DFT (PBEsol) gives orthorhombic TaVO5 (Pnma) ((001) plane strained biaxially by -3.6%, remaining dimensions unchanged) (remark: doubtful) a directionally averaged hole effective mass (harmonic mean) of 1.783 m_0. EAM (force field) predicts that cubic FeCoPt2 (Fm-3m) (remark: not the ground state; without LO-TO splitting) has a highest Γ-point phonon frequency of 232 cm^-1. DFT (PBE) predicts that cubic TiSiO4 (F-43m) has a Debye temperature from elastic wave velocities of 458.1 K. DFT (PBE) gives rhombohedral Ni3Cu3Sn2 (R3m) an electronic DOS in a window of about ±0.2 eV centered on the Fermi energy of 0.476 states/eV per atom.